Calculations on calcium incorporated on the zirconium sublattice next to silicon incorporated on the zirconium sublattice in monoclinic ZrO2 (charge -1, spin 1/2, about C1 symmetry, nucleus: Si with 4 O at 1.62 to 1.69 Å, part of the defect, 3.0 Å from the atom with the most spin) with r2SCAN on HSE06 geometries (remark: this charge is never the stable one) yield a ∫(ρ↑ − ρ↓) dV over the atom's Voronoi cell of -0.004 electrons.
With hybrid DFT (HSE06), we obtain for Re on Al's site in wurtzite AlN in P63mc (charge -1, spin 5/2, about C3v symmetry, nucleus: Re with 4 N at 2.09 to 2.15 Å, part of the defect and with the most spin) a ∫(ρ↑ − ρ↓) dV over the atom's Voronoi cell of 3.446 electrons, an atomic s spin population ρs (PAW sphere) of 0.047 electrons, a l = 1 component of the spin population in the atom's PAW sphere of 0.142 electrons and an atomic d spin population ρd (PAW sphere) of 3.004 electrons.
With hybrid DFT (HSE06), we obtain for scandium incorporated on the hafnium sublattice next to silicon incorporated on the hafnium sublattice in monoclinic HfO2 (charge 0, spin 1/2, about C1 symmetry, nucleus: Hf with 7 O at 2.03 to 2.25 Å, 2.21 Å from the atom with the most spin) (remark: a lower, rearranged state exists) a ∫(ρ↑ − ρ↓) dV over the atom's Voronoi cell of -0.016 electrons, an atomic s spin population ρs (PAW sphere) of -0.001 electrons, a l = 1 component of the spin population in the atom's PAW sphere of -0.001 electrons and an atomic d spin population ρd (PAW sphere) of -0.015 electrons.
Calculations on gallium incorporated on the silicon sublattice next to oxygen incorporated on the carbon sublattice in 4H-SiC (4H polytype, charge 0, spin 1/2, on the hexagonal site of Si and the quasi-cubic site of C, about C1 symmetry, nucleus: Si with 4 C at 1.88 to 1.89 Å, 2.9 Å from the atom with the most spin) with DD-PBE0 on HSE06 geometries yield a ∫(ρ↑ − ρ↓) dV over the atom's Voronoi cell of 0.029 electrons.